r²SCAN+rVV10 predicts that a free-standing (0001) film of 7 cation layers cut from wurtzite (P63mc) ZnO (2×2 cell, with 2 × (OH⁻ added on the positive face and H⁺ added on the negative face), doped with 1 In for Zn and 1 N for O per 36 Å² cell, dopants in the middle layers) (remark: not checked against measurements) has a minimum In–N distance of 2.03 Å and an average change in the vectors between bonded atoms far from any dopant of 0.01 Å.